Simulation summary

InP [F-43m], lattice P atom given an initial recoil energy, coordination 4 In, 144-atom box, 0 K, recoil angle ≈3° to [100] and 52° to a PKA-to-neighbor bond vector, impact parameter b = 1.9 Å for In 4.5 Å ahead / r2SCAN molecular dynamics (remark: not checked against measurements) / E_d (any lasting lattice damage): 10.4 eV / minimum recoil energy to create a vacancy–interstitial pair of either the recoiling atom or another atom: 10.4 eV
BN [F-43m], recoiling B atom, bonded to 4 N, 184-atom cell at 0 K, kicked about 3° off [-1-1-1], 68° from pointing at a bonded neighbour, on a line that passes 0.2 Å from the N atom 4.7 Å ahead / RPBE molecular dynamics (remark: not checked against measurements) / E_d (any lasting lattice damage): 53.8 eV
GaSb [F-43m], lattice Sb atom given an initial recoil energy, PKA coordinated by 4 Ga, 144-atom supercell, 0 K, recoil direction [0.17 -1 0.01], 48° from the direction to a bonded neighbor, impact parameter 1.8 Å with the Ga atom 4.8 Å ahead / r2SCAN molecular dynamics (remark: not checked against measurements; may depend on what counts as a vacant site) / minimum recoil energy to create a vacancy–interstitial pair of either the recoiling atom or another atom: 18.0 eV